DFT results

Formula  Space group  Case  Method  Remark  Result  expt.
Zr2Nb2CoIrSi4  C222  -  MACE-MPA-0 (machine-learned potential)  -  frequency of the lowest Γ-point optical mode (negative values denote imaginary frequencies) 51.93 cm-1  -
NaAgBr6  R-3  -  PBEsol  -  frequency of the lowest Γ-point optical mode (negative values denote imaginary frequencies) -29.68 cm-1  -
monoclinic ordered Sc0.75In0.25N  C2/m, no. 12  -  r2SCAN  -  frequency of the lowest Γ-point optical mode (negative values denote imaginary frequencies) 137.8 cm-1; κl,avg (300 K) 13.80 W m-1 K-1; directionally averaged lattice thermal conductivity at 300 K without isotope scattering 13.81 W m-1 K-1  -
Zn5MgS6  C2/m  -  SevenNet-0 (machine-learned potential)  -  frequency of the lowest Γ-point optical mode (negative values denote imaginary frequencies) 51.39 cm-1  -
Ga2Al2As3Bi  Fmm2  -  r2SCAN  -  frequency of the lowest Γ-point optical mode (negative values denote imaginary frequencies) 69.18 cm-1; κl,avg (300 K) 18.01 W m-1 K-1; directionally averaged lattice thermal conductivity at 300 K without isotope scattering 18.18 W m-1 K-1  -
Zn5S4Se  R3m  -  MACE-MPA-0 (machine-learned potential)  -  frequency of the lowest Γ-point optical mode (negative values denote imaginary frequencies) 43.28 cm-1  -
trigonal ordered Mg1.5Hg0.5MnSe3  P3m1, no. 156  -  r2SCAN  not the ground state  frequency of the lowest Γ-point optical mode (negative values denote imaginary frequencies) 20.78 cm-1  -
rhombohedral Tl2MgBaCl6  R-3, no. 148  in the unit cell of SrMgTl2Cl6  r2SCAN  -  frequency of the lowest Γ-point optical mode (negative values denote imaginary frequencies) 32.38 cm-1; average high-frequency dielectric constant 3.268; long-wavelength index of refraction (isotropic average) 1.808; ne − no -0.051  -
GeTiO4  Cc  -2% biaxial strain in the (100) plane  PBEsol  -  frequency of the lowest Γ-point optical mode (negative values denote imaginary frequencies) 21.12 cm-1  -
tetragonal SnGa2MgN4  I-42m, no. 121  -  r2SCAN  -  frequency of the lowest Γ-point optical mode (negative values denote imaginary frequencies) 176.8 cm-1; average high-frequency dielectric constant 5.732; long-wavelength index of refraction (isotropic average) 2.394  -
orthorhombic YNaSeTe  I2_12_12_1, no. 24  -  PBEsol  doubtful: it relaxed to a cell whose proportions differ from the given one's by over 8%  frequency of the lowest Γ-point optical mode (negative values denote imaginary frequencies) 52.03 cm-1; average high-frequency dielectric constant 6.286; long-wavelength index of refraction (isotropic average) 2.507  -
cubic TiK2TeO6  Fm-3m, no. 225  in the unit cell of K2HfTeO6  LDA+U  -  frequency of the lowest Γ-point optical mode (negative values denote imaginary frequencies) 149.6 cm-1; ne − no 0.000  -
akimotoite (MgSiO3)  -  uniaxial strain ε = +1.5% along [0001]  PBEsol  -  frequency of the lowest Γ-point optical mode (negative values denote imaginary frequencies) 271.7 cm-1; κl,avg (300 K) 21.52 W m-1 K-1; lattice thermal conductivity perpendicular to the c axis at 300 K 24.12 W m-1 K-1; κL along the c axis at 300 K 16.33 W m-1 K-1; directionally averaged lattice thermal conductivity at 300 K without isotope scattering 21.90 W m-1 K-1  unstrained MgSiO3 (enstatite, Pbca): thermal conductivity 4.5 W/(m K) (298 K, average of literature measurements, mostly 20-35 C), thermal conductivity 4.34 W/(m K) (293 K)
hexagonal Co3YB2  P6/mmm, no. 191  external pressure of 10 GPa  r2SCAN  -  frequency of the lowest Γ-point optical mode (negative values denote imaginary frequencies) 177.8 cm-1  -
InGa3As2Sb2  Amm2  -  PBEsol  -  frequency of the lowest Γ-point optical mode (negative values denote imaginary frequencies) 39.30 cm-1; κl,avg (300 K) 11.75 W m-1 K-1; directionally averaged lattice thermal conductivity at 300 K without isotope scattering 11.85 W m-1 K-1  -
trigonal PtTi2S4Se2  P3m1, no. 156  in the unit cell of Hf2PtS4Se2  r2SCAN+D3(BJ)  -  frequency of the lowest Γ-point optical mode (negative values denote imaginary frequencies) 18.09 cm-1  -